DFT results

1. baddeleyite-type HfO2, O vacancy next to a C atom occupying an O lattice site, at O sites with 4 Hf neighbors (average 2.20 Å) and 4 Hf neighbors (average 2.20 Å), spin moment 1 μB in the -1 charge state and 0 μB in the -2 charge state, with the -1 charge state in a metastable structure: DFT-HSE06 mass-weighted displacement ΔQ between charge states -1 and -2 2.77 amu^½ Å, peak atomic displacement for the -1/-2 charge-state pair 0.10 Å
2. corundum (Al2O3), As atom occupying an Al lattice site, net spin moment: 1 μB for charge -3, 0 μB for charge -4, metastable defect configuration for charge -4: DFT-r2SCAN (remark: one charge is never the lowest (negative U); an unsure charge correction) mass-weighted displacement ΔQ between charge states -3 and -4 3.03 amu^½ Å, peak atomic displacement for the -3/-4 charge-state pair 0.22 Å
3. hexagonal La2O3 [P-3m1], C atom occupying a La lattice site, total spin moment of 0 μB in the +1 charge state and 1 μB in the 0 charge state: HISS (remark: one charge is never the lowest (negative U)) mass-weighted displacement ΔQ between charge states +1 and 0 3.40 amu^½ Å, peak atomic displacement for the +1/0 charge-state pair 0.19 Å
4. GaInO4Zn [P2/m], interstitial O next to a Hf atom occupying an In lattice site, with an ordered cation distribution, In sublattice site surrounded by 6 O at 2.19 Å on average, net spin moment 0 μB when the charge is +1 and 1 μB when it is 0, in a metastable geometry when it is +1: DD-r²SCAN (remark: one charge is never the lowest (negative U)) mass-weighted displacement ΔQ between charge states +1 and 0 4.20 amu^½ Å, peak atomic displacement for the +1/0 charge-state pair 0.32 Å
5. antiferrodistortive O3SrTi, W atom occupying a Ti lattice site, total spin moment of 0 μB in the +2 charge state and 1 μB in the +1 charge state: HISS (remark: depends on the cell's size; may include a distortion of the host itself) mass-weighted displacement ΔQ between charge states +2 and +1 1.49 amu^½ Å, peak atomic displacement for the +2/+1 charge-state pair 0.08 Å
6. a P vacancy near the interface of HfO2 on In-terminated InP(001), 8.0 Å into the InP from interface 1, the upper cation-terminated (001) face of InP against HfO2, at a site bonded to 4 In: DFT-HSE06 (remark: one site in one model; not converged with the cell's size; this method missed its lab check; includes rebonding) mass-weighted displacement ΔQ between charge states +3 and +1 16.7 amu^½ Å
7. cubic Y2O3 [Ia-3], N on O's site, net spin 1 μB at charge +4 and 2 μB at charge +3, in a metastable form at charge +3: HISS (remark: it has rearranged away from the named sites; one charge is never the lowest (negative U)) mass-weighted displacement ΔQ between charge states +4 and +3 2.83 amu^½ Å, peak atomic displacement for the +4/+3 charge-state pair 0.16 Å
8. β-Ga2O3, Ga vacancy next to a S atom occupying an O lattice site, Ga site with 4 O neighbours at a mean 1.84 Å and O site with 3 Ga neighbours at a mean 1.87 Å, magnetic moment 1 μ_B at q = 0 and 0 μ_B at q = -1: DFT-HSE06 (remark: the same atoms are lower as another defect) mass-weighted displacement ΔQ between charge states 0 and -1 3.38 amu^½ Å, peak atomic displacement for the 0/-1 charge-state pair 0.28 Å